DFT results

orthorhombic MgMnF₄ in #65 | r²SCAN+U | abs(CQ) for Mn: 8.18 MHz | highest Mn NQR frequency: 2.38 MHz